Computed values

Crystal  Space group  System  Functional  Ionization potential [eV]
CaGeO3  C2/c  (001) surface, 10.7 Å film  LDA  6.00